DFT results

Q: What does r2SCAN+rVV10 give for a surface O atom (bonded to 3 Zr, and to Zr of the adsorbate; 0.9 Å below the adsorbate-free surface's top heavy atom) beside the adsorbed product of the step O-Zr(C5H5)(NMe2)2* + O3 → O-Zr(NMe2)2(C5H5O3)* (earlier: ZrCp(NMe2)3 binds at O-H and loses NMe2 as HNMe2) on surface-hydroxylated m-ZrO2(-111) (4.5 OH_br/nm²) (adsorbed at a surface density of 0.75 × 10¹⁴ per cm²) (remark: the product may have lower forms)?
A: The smallest bond length d(O–Zr) is 2.21 angstrom, the maximum O–Zr bond length is 2.36 angstrom and the interatomic distance of the O-Zr bond (substrate to adsorbate) is 2.17 angstrom.